Within DFT-PBEsol, Fe7Pt6 (R-3m) is found to have a density of states within about 0.4 eV of the Fermi level of 0.956 states/eV per atom, a spin polarisation near the Fermi level of 2.08 %, a shear modulus (Hill average) of 70.51 GPa, a Young's modulus (Hill average) of 189.9 GPa, an elastic constant C11 of 301.7 GPa and an elastic constant C12 of 143.9 GPa.
The point defect Zn_{Al}^{×} in Sc3Zn9Al2 (C2/m) (28-atom simulation cell) was studied in DFT-PBEsol, where its density of states within about 0.4 eV of the Fermi level equals 0.471 states/eV per atom.
Within DFT-r2SCAN, a neutral C vacancy (next to 6 Ti) in Ta2Ti3C5 (R-3m) (40-atom cell) is found to have a density of states within about 0.4 eV of the Fermi level of 0.267 states/eV per atom.
Within DFT-PBEsol, Ta7Nb5 (Cmmm) is found to have a density of states within about 0.4 eV of the Fermi level of 1.349 states/eV per atom.